At the PBEsol level, a (101)-oriented Cu₂PSe₄ surface (I4̄2m) (slab thickness = 9.7 Å) shows a surface energy per unit area of 0.30 J/m^2.
At the r2SCAN level, a (110)-oriented HfPdZn₂ surface (F4̄3m) (slab thickness = 8.9 Å) shows a surface energy per unit area of 1.57 J/m^2.
At the HSE06 level, a (112̄0)-oriented Sr₂Ag₂PBi surface (P3m1) (slab thickness = 6.9 Å) (remark: doubtful: it includes the strain energy of another functional's geometry) shows a surface energy per unit area of 0.48 J/m^2.
At the HSE06 level, a (101)-oriented Mg₅In₄Al surface (P4/mmm) (slab thickness = 9.4 Å) (remark: doubtful: it includes the strain energy of another functional's geometry) shows a surface energy per unit area of 0.71 J/m^2.
According to rev-vdW-DF2, a (100)-oriented Au₂Zn₂In surface (P4/mbm) (slab thickness = 11.7 Å) (remark: doubtful: it includes the strain energy of another functional's geometry) has a surface energy per unit area of 0.89 J/m^2.
At the LDA level, a (010)-oriented Hg₂Zn₃Se₄Te surface (R3m) (slab thickness = 8.4 Å) (remark: doubtful: it includes the strain energy of another functional's geometry) shows a surface energy per unit area of 0.34 J/m^2.
At the PBEsol level, the (11-20) surface of MoGeO2 (R-3m) (8.4 Å film) shows a surface energy per unit area of 1.20 J/m^2.
At the LDA level, a (112̄0)-oriented Sc₄InGaN₂ surface (P6̄m2) (slab thickness = 6.4 Å) (remark: doubtful: it includes the strain energy of another functional's geometry) shows a surface energy per unit area of 1.65 J/m^2.
At the PET-OMAD-S (machine-learned potential) level, a (112̄0)-oriented Ti₂NbMoC₄ surface (R3̄m) (slab thickness = 6.1 Å) shows a surface energy per unit area of 3.35 J/m^2.
At the r2SCAN level, a (100)-oriented Sc₅PSe₄ surface (I4/m) (slab thickness = 17.0 Å) shows a surface energy per unit area of 0.95 J/m^2.
According to PBEsol, a (110)-oriented Y₄CN surface (Imma) (slab thickness = 7.5 Å) has a surface energy per unit area of 1.01 J/m^2.
According to HSE06, the (001) surface of CsHg2GaSe4 (I222) (13.7 Å film) has a surface energy per unit area of 0.09 J/m^2.
According to PBEsol, the (101) surface of TaNb2Si2 (P4/mbm) (12.3 Å film) has a surface energy per unit area of 2.73 J/m^2.
According to r2SCAN, the (110) surface of V3Mo (Fm-3m) (6.4 Å film) has a surface energy per unit area of 2.79 J/m^2.
According to r2SCAN, the (100) surface of HfGeO4 (P-421m) (9.2 Å film) has a surface energy per unit area of 1.17 J/m^2.
At the MS-PBEl level, a (110)-oriented Mn₂Au₃Al surface (P4mm) (slab thickness = 9.5 Å) (remark: doubtful: it includes the strain energy of another functional's geometry) shows a surface energy per unit area of 0.89 J/m^2.
According to HSE06, a (100)-oriented Pd₅Cu₂Sb surface (I4/mmm) (slab thickness = 8.1 Å) (remark: doubtful: it includes the strain energy of another functional's geometry) has a surface energy per unit area of 1.33 J/m^2.
At the LDA level, a (110)-oriented cubic Mg₂Ge surface (slab thickness = 9.0 Å) shows a surface energy per unit area of 0.88 J/m^2.
According to HSEsol, a (101̄1)-oriented Nb₂Mo₃ surface (R3̄m) (slab thickness = 11.2 Å) (remark: doubtful: it includes the strain energy of another functional's geometry) has a surface energy per unit area of 3.54 J/m^2.
According to r2SCAN, a (101̄0)-oriented Mg₃Ir₂PtIn₃ surface (P6̄2m) (slab thickness = 13.2 Å) has a surface energy per unit area of 1.18 J/m^2.
At the PBEsol level, the (010) surface of In5As2Sb3 (Cm) (6.7 Å film) shows a surface energy per unit area of 0.49 J/m^2.
According to HSE06, a (100)-oriented LaNi₂Si₂ surface (P4/nmm) (slab thickness = 4.0 Å) (remark: doubtful: it includes the strain energy of another functional's geometry) has a surface energy per unit area of 1.44 J/m^2.
According to SevenNet-l3i5 (machine-learned potential), a (110)-oriented MgLa₂Al surface (Fm3̄m) (slab thickness = 5.4 Å) has a surface energy per unit area of 0.50 J/m^2.
According to EAM (force field), the (100) surface of Pd3Au8 (C2/m) (8.6 Å film) has a surface energy per unit area of 1.27 J/m^2.
According to SevenNet-0 (machine-learned potential), a (0001)-oriented Mg₃V₂O₈ surface (R3̄m) (slab thickness = 4.6 Å) has a surface energy per unit area of 1.51 J/m^2.
According to rev-vdW-DF2, a (010)-oriented ScZrGa₄ surface (Imm2) (slab thickness = 13.1 Å) (remark: doubtful: it includes the strain energy of another functional's geometry) has a surface energy per unit area of 1.69 J/m^2.
According to PBEsol, the (110) surface of V2MoCr (Fm-3m) (12.6 Å film) has a surface energy per unit area of 3.06 J/m^2.
According to HISS, the (010) surface of BeZnS2 (Cm) (9.0 Å film) (remark: doubtful: it includes the strain energy of another functional's geometry) has a surface energy per unit area of 0.55 J/m^2.
According to PBEsol, a (110)-oriented VFeGa surface (I4mm) (slab thickness = 18.1 Å) has a surface energy per unit area of 2.03 J/m^2.
According to HISS, a (100)-oriented CaNiGe surface (P4/nmm) (slab thickness = 12.4 Å) (remark: doubtful: it includes the strain energy of another functional's geometry) has a surface energy per unit area of 0.90 J/m^2.
At the r2SCAN+D3(BJ)-ATM level, a (100)-oriented RbNa₂SbO₄ surface (I4̄2m) (slab thickness = 8.9 Å) shows a surface energy per unit area of 0.68 J/m^2.
At the r2SCAN+rVV10 level, the (010) surface of Mn2ZrWO8 (Cmmm) (7.0 Å film) (remark: not the ground state) shows a surface energy per unit area of 0.49 J/m^2.